Simulation summary

| formula | space group | functional | calculated smallest valence-to-conduction band separation at the same k-point [eV] |
|---|---|---|---|
| orthorhombic CaCO₂(BF₄)F | No. 20 | HSE06 | 7.07 |